r2SCAN+D3(BJ) run on cubic antiperovskite Ba3NAs, +0.5% uniaxial strain along [111] finished: volume = 31.9 Å^3/atom
PW91+U run on Sr2MnTeO6 in I4/m, No. 87 (remark: not the ground state) finished: maximum spin magnetic moment on a single atom = 4.547 μB